Calculations on ZnTe (dopant: Cu, doping density: 10^16.7/cm³, growth: 420 °C at anion share 0.9) with our DFT code (r2SCAN) yield a log10 of the hole concentration in cm⁻³ of 17.32, an acceptor level above the valence band maximum of 0.0873 eV, a common logarithm of the solubility per cubic centimeter of 19.98 and a supersaturation expressed as a chemical potential difference of -0.828 eV.
With VASP (PBEsol with hybrid band edges), we obtain for WS2 doped to 10^19.5 cm⁻³ with niobium, grown at 925 °C in 10^−3.5 bar of hydrogen with the anion chemical potential a fraction 0.7 of the way from the anion-poor to the anion-rich limit, and subsequently annealed at 425 °C (remark: hydrogen from H2 or its compound with the anion, whichever gives it the lower chemical potential) a log10 of the hole concentration in cm⁻³ of 18.28, an acceptor level above the valence band maximum of 0.186 eV and a supersaturation expressed as a chemical potential difference of -0.533 eV.
With VASP (PBEsol), we obtain for GaAs, doped with 10^20.52 cm⁻³ Be and 10^17.3 cm⁻³ S, grown at 1000 °C with anion share 0.6 a log10 of the hole concentration in cm⁻³ of 20.52, a log10 of the number of compensating elementary charges per cm³ of 17.13, a common logarithm of the solubility per cubic centimeter of 20.94 and a supersaturation expressed as a chemical potential difference of -0.133 eV.
Calculations on Si, doped with 10^19.97 cm⁻³ Ga, grown at 1200 °C with VASP (PBEsol) yield a log10 of the hole concentration in cm⁻³ of 19.97, a log10 of the number of compensating elementary charges per cm³ of 14.81, a common logarithm of the solubility per cubic centimeter of 20.35 and a supersaturation expressed as a chemical potential difference of -0.149 eV.
Calculations on GaAs, doped with 10^17.05 cm⁻³ Mg, grown at 800 °C with anion share 0.7 and 10^−4 bar of hydrogen, annealed at 600 °C with our DFT code (r2SCAN) yield a log10 of the hole concentration in cm⁻³ of 17.03, a log10 of the number of compensating elementary charges per cm³ of 13.42 and a supersaturation expressed as a chemical potential difference of -0.879 eV.
Calculations on CuGaO2 (dopant: Zn, doping density: 10^18.5/cm³, growth: 1100 °C at anion share 1 and Cu share 0.5) with our DFT code (r2SCAN) yield a log10 of the hole concentration in cm⁻³ of 20.16, a log10 of the number of compensating elementary charges per cm³ of 16.17 and a supersaturation expressed as a chemical potential difference of -0.702 eV.
Calculations on SnS, doped with 10^20.4 cm⁻³ Na, grown at 700 °C with anion share 1 with HSE (33% exact exchange) defect energies in mass action yield a log10 of the hole concentration in cm⁻³ of 20.40, a log10 of the number of compensating elementary charges per cm³ of 18.14, a common logarithm of the solubility per cubic centimeter of 20.22 and a supersaturation expressed as a chemical potential difference of 0.0873 eV.
Calculations on BP (dopant: Ge, doping density: 10^17.9/cm³, growth: 700 °C at anion share 0.9) with VASP (PBEsol) yield a log10 of the hole concentration in cm⁻³ of 17.28, a common logarithm of the solubility per cubic centimeter of 13.49 and a supersaturation expressed as a chemical potential difference of 0.858 eV.
Calculations on GaSb (dopant: Mg, doping density: 10^19.62/cm³, growth: 400 °C at anion share 0.5) with VASP (PBEsol) yield a log10 of the hole concentration in cm⁻³ of 19.62, a log10 of the number of compensating elementary charges per cm³ of 13.26 and a supersaturation expressed as a chemical potential difference of 0.0393 eV.
Calculations on WSe2 doped to 10^20.3 cm⁻³ with niobium and grown at 1100 °C in 10^−2.5 bar of hydrogen with the anion chemical potential a fraction 0.7 of the way from the anion-poor to the anion-rich limit with our DFT code (r2SCAN) yield a log10 of the hole concentration in cm⁻³ of 20.30, an acceptor level above the valence band maximum of 0.0823 eV, a log10 of the number of compensating elementary charges per cm³ of 14.75 and a supersaturation expressed as a chemical potential difference of -0.506 eV.
Calculations on GaSb doped to 10^20.01 cm⁻³ with zinc, grown at 700 °C in 10^−1 bar of hydrogen with the anion chemical potential a fraction 0.7 of the way from the anion-poor to the anion-rich limit, and subsequently annealed at 400 °C with HSE (33% exact exchange) defect energies in mass action yield a log10 of the hole concentration in cm⁻³ of 20.01, a log10 of the number of compensating elementary charges per cm³ of 16.67, a common logarithm of the solubility per cubic centimeter of 20.55 and a supersaturation expressed as a chemical potential difference of -0.340 eV.
With HSE (33% exact exchange) defect energies with mass action, we obtain for CuGaSe2 (dopant: Be, doping density: 10^15/cm³, growth: 350 °C at anion share 1 and Cu share 0.5) a log10 of the hole concentration in cm⁻³ of 18.11, a log10 of the number of compensating elementary charges per cm³ of 15.35 and a supersaturation expressed as a chemical potential difference of -0.450 eV.